Calculated properties

Formula, Symmetry, Case, Functional, Remark, DOS within ~0.4 eV of EF [states/eV per atom]
AlAg3, Pm-3m, "neutral Al vacancy, 32-atom cell", PBE+D3(BJ), doubtful, 0.295
SnC, Fm-3m, "Ga substituting for Sn, 1 in 16", PBE+D3, doubtful, 0.402